Simulation summary

1. Ca2Mn2VO8 (C2): DFT-PBEsol bulk modulus B 136 GPa
2. Ta10Nb (C2/m): SevenNet-l3i5 (machine-learned potential) bulk modulus B 195 GPa
3. MgCdZn2Te4 (R3m): DFT-PBEsol bulk modulus B 43 GPa
4. Ta2W3 (P4/mmm): DFT-PBEsol bulk modulus B 276 GPa
5. Sc3SiC (Pm-3m): DFT-HSE06 bulk modulus B 117 GPa
6. Au4GeO4 (P4_2/n): DFT-r2SCAN bulk modulus B 84 GPa
7. Pb2CdI6 (P-31m): PET-OMAD-S+D3(BJ) (machine-learned potential) bulk modulus B 19 GPa
8. BaCa2Zn2Ga2 (R-3m): PET-MAD-S 1.6 (machine-learned potential) bulk modulus B 34 GPa
9. Sc3BiTe2 (Immm): PET-OMat-S (machine-learned potential) bulk modulus B 60 GPa
10. Y3Ag2Al (P-3m1): DFT-PBEsol bulk modulus B 73 GPa
11. CoPtNi2 (I-4m2): EAM (force field) bulk modulus B 201 GPa
12. BaAsP2 (P-1): PET-OMat-S (machine-learned potential) bulk modulus B 39 GPa